Simulation summary

According to rev-vdW-DF2, dimorphite (tetraarsenic trisulfide) (at 2 GPa) has a conduction-band effective mass of 0.70 mₑ.
According to r²SCAN+D3(BJ), C3H2F6O4S2 [P2_1, No. 4] (at 4 GPa) (remark: doubtful: two programs disagree under rVV10) has a conduction-band effective mass of 3.43 mₑ.